SiCl4 adsorbed on α-quartz SiO2(10-10) with 7.6 vicinal silanols per nm², coverage 0.76 per nm², intact by RPBE-D3//r2SCAN+rVV10 (remark: the same calculation in r2SCAN+rVV10 missed its lab check) -> ΔE_ads (negative means binding) -0.32 eV